| Formula | Case | Theory | Remark | Site spin magnetisation (Voronoi-cell integration) [electrons] |
|---|---|---|---|---|
| diamond cubic Si | complex of carbon in an interstitial position and carbon in an interstitial position, charge -1, spin 1/2, about Cs symmetry, nucleus: Si with 4 Si at 2.32 to 2.36 Å, 5.12 Å from the atom with the most spin, mean of 2 alike | PBEsol on HSE06 geometries | - | 0.014 |
| 4H-SiC | complex of phosphorus incorporated on the carbon sublattice and hydrogen in an interstitial position, 4H polytype, charge +1, spin 1/2, on the hexagonal site of C, about Cs symmetry, nucleus: Si with 3 C at 1.85 Å and 1 P at 2.15 Å, 2.48 Å from the atom with the most spin, mean of 2 alike | r2SCAN on HSE06 geometries | this charge is never the stable one | 0.015 |